Computed values

Q: What does r2SCAN give for monoclinic Zn3GaAl intermetallic (C2/m)?
A: The Zn-3d N(EF) per eV per Zn atom is 0.008, the Ga-4s N(EF) per eV per Ga atom is 0.075, the Ga-4p N(EF) per eV per Ga atom is 0.36 and the Al-3p N(EF) per eV per Al atom is 0.25.

Task: estimate the r2SCAN result for tetragonal BaCuAg intermetallic (I-4m2).
Answer: real part ε1 of the complex permittivity for 633 nm light -11 and imaginary part of the dielectric function at 633 nm 14